Computed values

Zr₂VFe₃ in R3̄m was studied in MS-PBEl (remark: doubtful), where its net magnetic moment μ equals 0.52 μB/atom. Within DFT (PBEsol), CsLaSe₂ in R3̄m is found to have a harmonic mean of the directional hole effective masses of 0.606 m0, a G_VRH of 18.94 GPa, an isotropic Young's modulus in the Voigt–Reuss–Hill (VRH) scheme of 48.04 GPa, a C11 of 62.11 GPa and a C12 of 19.48 GPa. Within HSE06 hybrid DFT, InAl₂ in R3̄m is found to have a C33 of 67.25 GPa, a C44 of 6.98 GPa, a Poisson's ratio (Voigt–Reuss–Hill average) of 0.390, a longitudinal sound velocity v_l (polycrystalline) of 3.863 km/s, a polycrystalline transverse sound velocity of 1.639 km/s and a Θ_D (elastic) of 193.1 K. Within MACE-MPA-0 (machine-learned potential), KLiZnO₂ in P3m1 (remark: without LO-TO splitting) is found to have a highest optical phonon frequency at Γ of 499 cm-1. Nb₂Co₃Cu in R3̄m was studied in r2SCAN meta-GGA, where its Poisson's ratio (Voigt–Reuss–Hill average) equals 0.300, its longitudinal sound velocity v_l (polycrystalline) equals 6.415 km/s, its polycrystalline transverse sound velocity equals 3.430 km/s and its Θ_D (elastic) equals 489.3 K. When Fe3O4 (Fd-3m) at ambient pressure is measured, the ordered moment is 3.82 μB (for Fe, A site, polarized neutron diffraction). cubic iron(II,III) oxide (at 20 GPa) was studied in HSE06 hybrid DFT (remark: doubtful: the run may have ended in a false, metastable or unconverged electronic or spin state), where its largest local magnetic moment (spin contribution) equals 3.984 Bohr magnetons. Within r2SCAN meta-GGA, SrCu₂SiSSe₃ in P1 (remark: without LO-TO splitting) is found to have a highest optical phonon frequency at Γ of 477 cm-1. InGa3PSb2As in Pmm2 was studied in HSE06 hybrid DFT, where its calculated minimum direct band gap equals 0.473 eV. Sn₃Si₁₁ in R3m was studied in r2SCAN meta-GGA, where its lowest zone-centre optic mode frequency (negative when imaginary) equals 42.74 cm-1, its lattice thermal conductivity at room temperature, averaged over x, y and z equals 44.44 W/(m·K), its κ_ph(300 K) perpendicular to the c axis equals 53.72 W/(m·K), its phonon thermal conductivity along the c-axis at room temperature equals 25.87 W/(m·K) and its directionally averaged lattice thermal conductivity at room temperature without isotope scattering equals 50.66 W/(m·K). LiSr₂CuO₄ in P4/mmm was studied in HSE03+SOC, where its C13 equals 37.53 GPa, its C33 equals 189.1 GPa, its C44 equals 47.08 GPa, its Poisson's ratio (Voigt–Reuss–Hill average) equals 0.274, its longitudinal sound velocity v_l (polycrystalline) equals 5.913 km/s and its polycrystalline transverse sound velocity equals 3.301 km/s. Be2Zn3CdSe4Te2 in P1 was studied in DFT (PBEsol) (remark: doubtful), where its harmonic mean of the directional hole effective masses equals 0.267 m0. TiFe2Co2Au in Imm2 was studied in DFT (PBEsol) (remark: doubtful; without LO-TO splitting), where its highest optical phonon frequency at Γ equals 360 cm-1. Within r²SCAN+rVV10, Sn₂TiS₂Se₄ in P3̄m1 is found to have a length of lattice vector a of 3.703 angstrom, a lattice parameter c of 18.22 angstrom, a theoretical density of 5.104 g/cm³ and a nearest-neighbor distance averaged over all atoms of 2.617 angstrom. Within vdW-DF2, Ti6HfSiC4 in P-6m2 is found to have a near-Fermi-level density of states (DOS, window half-width ≈ 0.4 eV) of 0.526 states/eV per atom. silicon ditelluride in Ibam was studied in rVV10, where its volume per atom equals 34.6 Å3/atom. Within DFT (PBEsol), Sr2MnTeO6 in Fm-3m (remark: not the ground state) is found to have a volume per atom of 12.8 Å3/atom.